crystal & symmetry & case & functional & remark & result \\
\hline
Hf1 O2 & Pca2₁, #29 & Ti_Hf-Oᵢ pair, charge +2, at a 3-fold site of O, C1 symmetry, local vibrational mode: the 2nd highest of 2, mainly a stretch of O-O & RPBE at r2SCAN's lattice & its lab check passed, but had no case like this & harmonic wavenumber 831 cm-1 \\
bare α-quartz SiO₂(0001) reconstructed with surface Si-O-Si bridges & - & gain peak (mostly the antisymmetric C-H stretch of CH3 bonded to Si) in the infrared difference spectrum (after less before, reacting groups only, field normal to the surface, 20 cm-1 line width) of the step SiMe3(NMe2) → SiMe3* + NMe2*, 1.4 nm² per periodic cell & r2SCAN+rVV10 & such values missed their lab check in r2SCAN+rVV10; the product may have lower forms & harmonic wavenumber 3100 cm-1 \\
bare Ir(111) & - & band of the symmetric Ir-C stretch of CH bonded to two C and Ir (one mode per cell) at the reacting site before the step C5H5* + H* → CpH (earlier: CpH dissociates at a bond to H), 1.0 nm² cell & DFT-PBEsol & such values missed their lab check in r2SCAN+rVV10 & harmonic wavenumber 384 cm-1 \\
a-InGaZnO₄ surface at a coverage of 6.9 OH/nm² & - & band of the Zn-O stretch of O bonded to two Ga and two Zn (mixed with the Zn-C stretch of CH2 bonded to C and Zn; one mode per cell) at the reacting site before the step O-H* + O-ZnEt* → (O)2Zn* + C2H6 (earlier: ZnEt2 binds at O-H and loses Et as C2H6), 1.2 nm² per periodic cell & DFT-PBEsol & such values missed their lab check in r2SCAN+rVV10; one small patch, and a learned potential made the glass & harmonic wavenumber 561 cm-1 \\
(2×1)-reconstructed Si(100) surface with each dimer atom capped by a single H & - & band of the skeletal bend at C bonded to three C and Hf (mixed with the motion of the slab's own bonds; the lower in wavenumber of 2 such; 2 modes per cell) at the reacting site after the step Si-H* + Hf(MeCp)2Me(OMe) → Si-Hf(MeCp)2(OMe)* + CH4, 1.2 nm² per periodic cell & r2SCAN+rVV10 & the product may have lower forms; less sure, as it couples to atoms that were held & harmonic wavenumber (intensity-weighted mean) 336 cm-1; harmonic wavenumber with D in place of H 290 cm-1 \\
bare Rh(111) & - & band of the bend of CH bonded to two C and Ru (mixed with the C-C stretch of CH bonded to two C and Ru; the 3rd highest in wavenumber of 6 such; 2 modes per cell) at the reacting site after the step RuCp2 → Ru(C5H5)* + C5H5*, 1.0 nm² cell & rev-vdW-DF2 & such values missed their lab check in r2SCAN+rVV10; the product may have lower forms & harmonic wavenumber (intensity-weighted mean) 1039 cm-1 \\
cubic Y₂O₃ & - & Ca_Y-Si_Y pair, charge 0, C1 symmetry, local vibrational mode: the highest of 4, mainly a stretch of O-Si & HSE06 at r2SCAN's lattice & its lab check passed, but had no case like this & harmonic wavenumber 815 cm-1 \\
As1 Ga1 & - & C_As-V_As pair, charge +2, Cs symmetry, local vibrational mode: the highest of 3, mainly a stretch of Ga-C & RPBE at r2SCAN's lattice & - & harmonic wavenumber (64-site cell, one k-point) 632 cm-1 \\
hydroxylated α-Al2O3(0001), with 15.3 bridging OH per nm² & - & band of the rock of CH3 bonded to Si (mixed with the antisymmetric Si-C stretch of CH3 bonded to Si; Al-O stretch of OH bonded to two Al; the 3rd highest in wavenumber of 3 such; 2 modes per cell) at the reacting site after the step O-H* + SiMe3(NMe2) → O-SiMe3* + HNMe2, 1.4 nm² cell & rev-vdW-DF2 & such values missed their lab check in r2SCAN+rVV10; the product may have lower forms & harmonic wavenumber (intensity-weighted mean) 648 cm-1 \\
hexagonal La₂O₃ & P3̄m1, #164 & Al_La-V_La pair, charge -3, C1 but nearly Cs symmetry, local vibrational mode: the 2nd highest of 4 & DFT-r2SCAN & its lab check passed, but had no case like this & harmonic wavenumber 666 cm-1 \\
β-Si₃N₄(0001) surface terminated with 6.0 NH₂ and 6.0 NH per nm² & - & band of the wag of NH2 bonded to Hf and Si (the lower in wavenumber of 2 such; one mode per cell) at the reacting site after the step N-HfCl2(NH2)* + NH3 → N-HfCl(NH2)2* + HCl (earlier: HfCl4 binds at N-H and loses Cl as HCl, then NH3 replaces the grafted group's Cl with NH2, releasing HCl), 1.5 nm² per periodic cell & r2SCAN+rVV10 & such values missed their lab check in r2SCAN+rVV10; the product may have lower forms & harmonic wavenumber 831 cm-1 \\
GaN(101̄0) fully covered with Ga–NH₂ and N–H groups (one adsorbate per top-layer Ga or N) & - & band of the N-H stretch of weakly hydrogen-bonded NH bonded to three Ga (one mode per cell) at the reacting site before the step N-H* + SiMe3(NMe2) → N-SiMe3* + HNMe2, 1.0 nm² per periodic cell & DFT-PBEsol & - & harmonic wavenumber 3193 cm-1 \\
p(2×2)-O on Ru(0001) at a quarter monolayer in hcp hollows & - & band of the C-C stretch of CH bonded to two C and Ru (the 3rd highest in wavenumber of 4 such; one mode per cell) at the reacting site after the step RuCp2 → Ru(C5H5)* + C5H5*, 1.0 nm² per periodic cell & DFT-PBEsol & such values missed their lab check in r2SCAN+rVV10; the product may have lower forms & harmonic wavenumber 1112 cm-1 \\
cubic Sc2O3 & Ia-3 & N on O's site, charge -1, C1 symmetry, local vibrational mode: the only one & HSE06 at r2SCAN's lattice & its lab check passed, but had no case like this; may lie within the host's longitudinal optical band & harmonic wavenumber 746 cm-1 \\
zinc-blende CdTe & F-43m & Na on Cd's site next to interstitial H, charge 0, C3v symmetry, local vibrational mode: the highest of 4, mainly a stretch of Te-H & HSE06 at r2SCAN's lattice & - & harmonic wavenumber (64-site cell, one k-point) 2111 cm-1 \\
hafnon (HfSiO₄) & - & Al_Si-V_O pair, charge +1, Cs symmetry, local vibrational mode: the highest of 2, in a phonon gap & DFT-r2SCAN & its lab check passed, but had no case like this & harmonic wavenumber 851 cm-1 \\